We ran r2SCAN+rVV10 on NO adsorbed on hydroxylated bixbyite Y₂O₃(111) with 3.1 × 10¹⁴ bridging OH per cm² (0.52 intact molecules per nm²) and found that its min. d(N–Y), adsorbate N to surface Y is 2.53 Å, its min. d(O–Y), adsorbate O to surface Y is 2.39 Å, its min. d(N–O), adsorbate N to surface O is 1.55 Å and its largest N-O bond length change upon adsorption is 0.123 Å.